DFT results

When ordered Cs0.5Na0.5GeF3 in Pm, #6 is calculated with DFT-PBEsol (remark: without LO-TO splitting), the highest Γ-point phonon frequency is 547 cm-1.

When Cs2Rb2HFBr2 in P2/m, #10 is calculated with PBEsol+D3(BJ) (remark: doubtful: it includes the strain energy of another functional's geometry), the mixing energy relative to Rb4HFBr2 and Cs4HFBr2 in the P2/m structure is 13.25 meV atom⁻¹.

We ran MACE-MPA-0 (machine-learned potential) on YTi2Mn3 in P4/mmm, #123 and found that its formation enthalpy is -0.02 eV atom⁻¹.

We ran DFT-HSE06 on WNi2 in Immm, #71 (remark: without LO-TO splitting) and found that its highest Γ-point phonon frequency is 274 cm-1.

When ordered ScIn0.5Ga0.5O3 in P-3m1, #164 is calculated with DFT-PBEsol, the elastic constant C13 is 85.60 GPa, the elastic constant C33 is 265.6 GPa, the elastic constant C44 is 64.09 GPa, the polycrystalline Poisson's ratio ν (Hill average) is 0.377, the vL (polycrystal) is 6.702 km/s and the transverse elastic wave velocity in the polycrystal is 2.975 km/s.

When CaLa2InN in P4/mmm, #123 is calculated with DFT-r2SCAN, the average volume per atom is 26.2 Å^3/atom.

We ran PET-OMAD-S+D3(BJ) (machine-learned potential) on ordered BaTe0.75S0.25 in Pm-3m, #221 and found that its average volume per atom is 37.9 Å^3/atom.

When PdFeOTe in P4/nmm, #129 is calculated with DFT-PBEsol, the average volume per atom is 15.5 Å^3/atom.